compound & symmetry & method & lightness (L*) & CIELAB red-green coordinate a* & yellowness (b*) & colour coordinate C* (CIELAB) \\
\hline
tetragonal BaMg$_4$Ge$_2$Si & P4/mmm, No. 123 & r²SCAN & 77 & -1 & -4 & 4 \\
monoclinic MgPtSn$_2$ & P2$_1$/m, No. 11 & r²SCAN & 82 & 1 & 0.00 & 1 \\